{"compound": "WC-type TaN", "system": "palladium-for-tantalum substitution, doped with 25% palladium", "method": "r²SCAN+rVV10", "density of electronic states g(E) within roughly 0.4 eV on either side of the Fermi level [states/eV per atom]": 0.305}